DFT results

The (112̄0) surface of BiHf₄AsP₂ (P6̄m2, No. 187) (9.3-Å-thick slab) was studied in HSE06, where its calculated Eg equals 0.00 eV.